diamond cubic silicon (Fd3̄m, cubic), substitutional gold complexed with the silicon self-interstitial, q = -1, C3v
functional: HSE06 at r2SCAN's lattice
bond length r(Si–Au) at the defect centre (64-site cell, one-point Brillouin-zone sampling): 2.326 Å